Calculated properties

According to HSE06 on r²SCAN geometries, an In atom (bonded to 6 O at 2.10 to 2.30 Å) (the higher in coupling of 2 such) in amorphous In-Zn-O with In:Zn = 2:1 (defect-free, melt-quenched sample 3) (remark: such values missed their lab check, which had only other elements; a learned potential made the glass) has a quadrupole coupling C_Q of ¹¹⁵In of 173 MHz. According to HSE06 on r²SCAN geometries, an In atom (with a share of the trapped electrons; neighbours O at 2.15, 2.21, 2.34 and 2.45 Å; nearest metal Ga at 3.07 Å; 3.48 Å from the defect) at an O vacancy holding one H (charge -1; as H on metal; the missing O was bonded to 2 In and 1 Ga; nearest metals Ga at 1.8 Å, In at 2.0 Å, In at 2.4 Å, In at 3.4 Å and In at 3.5 Å) in amorphous In-Ga oxide (In:Ga = 2:1) (remark: such values missed their lab check, which had only other elements; a learned potential made the glass; it may ionize in a larger cell; metals trap two of the electrons, and in HSE06 such forms are almost never as stable as charge +1; includes a lasting rearrangement of the glass) has a quadrupole coupling C_Q of ¹¹⁵In of 264 MHz and a field-gradient asymmetry η of 0.60. According to HSE06 on r²SCAN geometries, an In atom (bonded to 6 O; to 5 O without the defect; 3.64 Å from the defect) at interstitial H (charge -1; as H on metal; nearest metals Ga at 1.7 Å, In at 1.9 Å, Ga at 3.0 Å, Ga at 3.3 Å and In at 3.3 Å) in amorphous In-Ga-O with In:Ga = 1:2 (remark: such values missed their lab check, which had only other elements; a learned potential made the glass; usually not the lowest form at this charge; the sign means little, as η is near 1) has a quadrupole coupling C_Q of ¹¹⁵In of 131 MHz. At the r2SCAN level, an In atom (bonded to 5 O; 3.09 Å from the defect) at interstitial H (charge +1; as a hydroxyl; nearest metals Ga at 2.4 Å, In at 2.6 Å, Zn at 2.9 Å, In at 3.1 Å and In at 3.2 Å) in amorphous In-Ga-Zn oxide (In:Ga:Zn = 5:1:6) (remark: such values missed their lab check, which had only other elements; a learned potential made the glass) shows a quadrupole coupling C_Q of ¹¹⁵In of 213 MHz and a field-gradient asymmetry η of 0.56. At the HSE06 on r²SCAN geometries level, an In atom (bonded to 5 O; to 6 O without the defect; 2.83 Å from the defect) at an O vacancy with one H 3.4 Å away (charge -1; as H on metal; the missing O was bonded to 2 In, 1 Ga and 1 Zn; the metals nearest to the vacant site are In at 1.5 Å, In at 1.8 Å, In at 2.6 Å, In at 2.8 Å and Ga at 3.4 Å) in a-InGaZnO (In:Ga:Zn = 2:3:1) (remark: such values missed their lab check, which had only other elements; a learned potential made the glass; metals trap two of the electrons, and in HSE06 such forms are almost never as stable as charge +1) shows a quadrupole coupling C_Q of ¹¹⁵In of -233 MHz. According to HSE06 on r²SCAN geometries, an In atom (bonded to 6 O; 2.77 Å from the defect) at interstitial H (charge +1; as a hydroxyl; nearest metals Ga at 2.5 Å, In at 2.6 Å, In at 2.7 Å, In at 2.8 Å and In at 2.8 Å) in a-InGaZnO (In:Ga:Zn = 3:2:1) (remark: such values missed their lab check, which had only other elements; a learned potential made the glass) has a quadrupole coupling C_Q of ¹¹⁵In of -194 MHz. At the HSE06 on r²SCAN geometries level, an In atom (neighbours O at 2.09, 2.13, 2.13, 2.16, 2.41 and 2.62 Å; nearest metal In at 3.06 Å; 2.49 Å from the defect) at an O vacancy (charge +2; the missing O was bonded to 4 In; nearest metals In at 2.3 Å, In at 2.5 Å, In at 2.5 Å, In at 2.7 Å and In at 3.7 Å) in In₂O₃ in the amorphous state (remark: such values missed their lab check, which had only other elements; a learned potential made the glass) shows a quadrupole coupling C_Q of ¹¹⁵In of -182 MHz and a field-gradient asymmetry η of 0.24. At the r2SCAN level, an In atom (bonded to 6 O; 3.76 Å from the defect) at an O vacancy holding one H (charge -1; as H on metal; the missing O was bonded to 4 In; nearest metals In at 2.0 Å, In at 2.2 Å, In at 2.3 Å, In at 2.4 Å and Zn at 3.3 Å) in amorphous In-Zn-O with In:Zn = 5:1 (remark: such values missed their lab check, which had only other elements; a learned potential made the glass; it may ionize in a larger cell; metals trap two of the electrons, and in HSE06 such forms are almost never as stable as charge +1) shows a quadrupole coupling C_Q of ¹¹⁵In of 169 MHz and a field-gradient asymmetry η of 0.49. At the HSE06 on r²SCAN geometries level, an In atom (bonded to 6 O; 3.93 Å from the defect) at interstitial H (charge -1; as H on metal; nearest metals Zn at 1.7 Å, In at 1.9 Å, Zn at 2.9 Å, Zn at 3.4 Å and Ga at 3.5 Å) in a-InGaZnO (In:Ga:Zn = 2:1:3) (remark: such values missed their lab check, which had only other elements; a learned potential made the glass; usually not the lowest form at this charge; includes a lasting rearrangement of the glass) shows a quadrupole coupling C_Q of ¹¹⁵In of 209 MHz. At the HSE06 on r²SCAN geometries level, an In atom (bonded to 5 O at 2.05 to 2.39 Å) in amorphous In-Ga-Zn oxide (In:Ga:Zn = 2:1:2) (defect-free, quenched sample 6) (remark: such values missed their lab check, which had only other elements; a learned potential made the glass) shows a quadrupole coupling C_Q of ¹¹⁵In of 271 MHz. According to r2SCAN, an In atom (bonded to 6 O; 2.61 Å from the defect) at interstitial H (charge -1; as a hydroxyl; nearest metals In at 2.6 Å, In at 2.6 Å, In at 2.9 Å, In at 3.2 Å and In at 3.5 Å) in amorphous In-Ga-O with In:Ga = 3:1 (remark: such values missed their lab check, which had only other elements; a learned potential made the glass; metals trap two of the electrons, and in HSE06 such forms are almost never as stable as charge +1) has a quadrupole coupling C_Q of ¹¹⁵In of 256 MHz and a field-gradient asymmetry η of 0.59. According to HSE06 on r²SCAN geometries, an In atom (bonded to 6 O at 2.08 to 2.59 Å) in amorphous In-Zn oxide (In:Zn = 1:2) (defect-free, quenched sample 4) (remark: such values missed their lab check, which had only other elements; a learned potential made the glass) has a quadrupole coupling C_Q of ¹¹⁵In of -310 MHz. According to r2SCAN, an In atom (with a share of the trapped electrons; neighbours O at 2.11, 2.15, 2.17 and 2.32 Å; nearest metal Ga at 2.62 Å; 2.23 Å from the defect) at an O vacancy (charge 0; the missing O was bonded to 2 In and 2 Ga; nearest metals Ga at 1.0 Å, Ga at 2.2 Å, In at 2.2 Å, In at 2.8 Å and Ga at 3.2 Å) in amorphous In-Ga-O with In:Ga = 1:5 (remark: such values missed their lab check, which had only other elements; a learned potential made the glass) has a quadrupole coupling C_Q of ¹¹⁵In of -250 MHz and a field-gradient asymmetry η of 0.79. According to LAK on r²SCAN geometries, an In atom (bonded to 6 O; 3.42 Å from the defect) at an O vacancy (charge +2; the missing O was bonded to 1 In and 2 Ga; nearest metals Ga at 2.1 Å, Ga at 2.2 Å, In at 2.8 Å, In at 3.4 Å and In at 3.5 Å) in amorphous In-Ga-Zn oxide (In:Ga:Zn = 3:1:1) (remark: such values missed their lab check, which had only other elements; a learned potential made the glass) has a quadrupole coupling C_Q of ¹¹⁵In of -296 MHz.